Calculated properties

* Al(Me-amd)(CH3)2 adsorbed on Ru(0001), Me-amd: N,N'-dimethylacetamidinate: optB88-vdW//rev-vdW-DF2 (remark: the same calculation in rev-vdW-DF2 missed its lab check; a bond is so stretched that an adsorbate may be little more than its pieces; some starts fell apart, so it may be short-lived) adsorption energy (negative if bound) -2.48 eV, formation energy (against Al(s), CH4(g), NH3(g) and H2(g)) 1.81 eV